Computed values

Task: estimate the PET-OMat-S (machine-learned potential) result for the (110) surface of tetragonal WMo$_{2}$ (No. 139) (t$_{film}$ = 11.1 Å).
Answer: surface energy γ 2.9 J/m^2

Task: estimate the rev-vdW-DF2 result for a two-dimensional structure of monoclinic ordered WS$_{0.25}$Se$_{1.75}$ (No. 8) (2 monolayers) (remark: doubtful).
Answer: ionisation energy 5.1 eV

Task: estimate the DFT (PBEsol) result for the (001) surface of rutile WO2 (P42/mnm) (5.3 Å film).
Answer: E$_{vac}$ − E$_{F}$ 3.8 eV
When WO2 (P21/c) is measured, the work function is 4.95 eV.

Q: What does DFT (PBEsol) give for the (100) surface of monoclinic Ru$_{2}$CuAl$_{6}$ (No. 12) (t$_{film}$ = 12.5 Å)?
A: The surface energy γ is 1.7 J/m^2.